Calculated properties

Hf3Co2Ga4 (P3), neutral Hf-on-Ga antisite (12-fold site), 27-atom cell
functional: DFT (r2SCAN)
density of states within about 0.4 eV of the Fermi level: 0.447 states/eV per atom

ScAl2Si (P4/mmm), Sn substituting for Al, 1 in 16
functional: DFT (PBEsol)
substitution energy: 0.4 eV